First-principles data

* monoclinic Cu2InAlO4 (space group P2/m): DFT-PBEsol lowest optical phonon at the zone centre (negative if imaginary) 57.32 cm⁻¹
* trigonal MgHgS2 (space group P3m1): DFT-PBEsol lowest optical phonon at the zone centre (negative if imaginary) 23.18 cm⁻¹
* tetragonal LuSb2O4Cl (space group P4/mmm), (100) in-plane biaxial strain of +2.4%: DFT-PBEsol lowest optical phonon at the zone centre (negative if imaginary) 63.30 cm⁻¹, mean electronic relative permittivity 6.122, long-wavelength refractive index (mean over directions) 2.474
* CaAlGaSe4 (space group Ama2): MACE-MPA-0 (machine-learned potential) lowest optical phonon at the zone centre (negative if imaginary) 31.34 cm⁻¹